Simulation summary

compound, space group, case, theory, remark, isotropic ²⁰⁷Pb hyperfine coupling a [MHz], b for ²⁰⁷Pb (A∥ = a + 2b) [MHz]
monoclinic hafnium oxide, No. 14, "point defect Pb_Hf, charge -1, spin 1/2, about C1 symmetry, nucleus: Pb with 7 O at 2.16 to 2.46 Å, part of the defect and with the most spin", HSE06 hybrid DFT, this charge is never the stable one; the isotropic part lacks core polarization, 43817, 26.3